compound	case	method	remark	result
α-cristobalite SiO2(101) with 4.9 Q3 silanols (single Si-OH) per nm²	reaction O-Hf(OMe)3* + H → O-Hf(OMe)2* + MeOH (ligand's removal by a hydrogen atom; following O-H* + Hf(OMe)4 → O-Hf(OMe)3* + MeOH; the grafted Hf is bonded to one O and one OH of the surface), 1.63 nm² surface cell	transition-state theory on ωB97M-V//r²SCAN+rVV10	not checked against measurements; the products lie above the transition state	log10 of the rate of crossing the barrier in s⁻¹ (from the gas at 1 Torr, per free site, 100 °C) -2.8; log10 of the rate of crossing the barrier in s⁻¹ (from the gas at 1 Torr, per free site, 200 °C) -1.2; log10 of the rate of crossing the barrier in s⁻¹ (from the gas at 1 Torr, per free site, 300 °C) -0.2; log10 of the rate of crossing the barrier in s⁻¹ (from the gas at 1 Torr, per free site, 400 °C) 0.5
Si(001)-(2×1)-H surface with the in-plane lattice strained −3.0% from its unstrained value	reaction SiCl2(g) + H* → SiHCl2* (insertion in a surface bond) at a surface Si atom, 2.22 nm² surface cell	transition-state theory on rev-vdW-DF2//r²SCAN+rVV10	not checked against measurements	log10 of the rate of crossing the barrier in s⁻¹ (from the gas at 1 Torr, per free site, 400 °C) 0.0; log10 of the rate of crossing the barrier in s⁻¹ (from the gas at 1 Torr, per free site, 600 °C) 0.4; log10 of the rate of crossing the barrier in s⁻¹ (from the gas at 1 Torr, per free site, 800 °C) 0.7; log10 of the rate of crossing the barrier in s⁻¹ (from the gas at 1 Torr, per free site, 1000 °C) 0.9; log10 of the rate constant of crossing the barrier in s⁻¹ (from the adsorbed state, 400 °C) 8.2; log10 of the rate constant of crossing the barrier in s⁻¹ (from the adsorbed state, 600 °C) 9.2